Calculated properties

formula	symmetry	method	modulus of elasticity in shear [GPa]	E-modulus [GPa]	negative ratio of transverse to axial strain	density ρ [g cm⁻³]	bulk modulus under hydrostatic loading [GPa]	elastic anisotropy index Aᵁ
TiBe	Pm-3m	DFT-r2SCAN	82.9	205	0.24	3.76	130	1.2
ScTaAl$_2$	P4/mmm	DFT-r2SCAN	77.2	190	0.23	6.55	117	0.82
Ca$_2$PdGe$_3$	P6/mmm	DFT-r2SCAN	42.1	104	0.24	5.12	60.7	0.79
Ba$_2$Rh$_2$Sb	C2/c	r2SCAN+rVV10	23.1	61.8	0.34	7.71	63.6	0.21